First-principles data

NaCl-type AlP; hybrid DFT (HSE06); calculated VBM–CBM gap: 0.00 eV; vs expt.: AlP (F-43m): band gap 2.52 eV (0 K, indirect)
PdAl [P213], +2% biaxial strain in the (001) plane; vdW-DF-cx; DOS within ~0.2 eV of EF: 0.267 states/eV per atom; elastic strain energy: 9.181 meV per atom; average in-plane stress (tensile positive): 5.051 GPa
BeSe [P4₂/mnm, no. 136], +2% uniaxial deformation along [001], cell otherwise fixed; DFT (r2SCAN); elastic strain energy: 3.423 meV per atom; stress along the uniaxial loading direction (positive for tension): 3.057 GPa
Ru4PtNi [Cmmm]; DFT-PBEsol; cell volume per atom: 13.2 Å³ per atom
HfZrCN [Pmma, no. 51]; DFT (r2SCAN); electron-phonon coupling strength λ: 0.989; electron MFP at 300 K: 3.562 nm
GaSCl [P21/m]; rVV10; wavenumber of the lowest-lying optical phonon at the Brillouin zone centre (negative if imaginary): 67.55 1/cm
LiBa₂AgBi₂ [P6̄m2, no. 187]; DFT (r2SCAN) (remark: doubtful: the gap is so narrow that the bands may be crossed or inverted); calculated minimum vertical band gap: 0.144 eV
Li2YO6I [R-3]; SevenNet-0+D3(BJ) (machine-learned potential); bulk elastic modulus: 102 GPa